Calculated properties

Crystal & Symmetry & Theory & Atomic volume [Å3/atom] \\
\hline
monoclinic Mg$_{4}$SnSiO$_{8}$ & C2/m & MACE-MPA-0 (machine-learned potential) & 11 \\